Formula & System & Method & Remark & A$_{iso}$(¹⁷⁷Hf) [MHz] & Axial part (A∥ − A$_{iso}$)/2 of the ¹⁷⁷Hf hyperfine tensor [MHz] \\
\hline
baddeleyite-type hafnium(IV) oxide & Sc-H pair (Sc$_\text{Hf}$–H$_\text{i}$), charge -1, spin 1/2, about C1 symmetry, nucleus: Hf with 7 O at 2.09 to 2.24 Å and 1 H at 2.35 Å, with the most spin & r²SCAN on HSE06 geometries & hardly checked against measurements for such a metal; this charge is never the stable one; the orbital term is left out, and may be large; the isotropic part lacks core polarization & -28.9 & 4.37 \\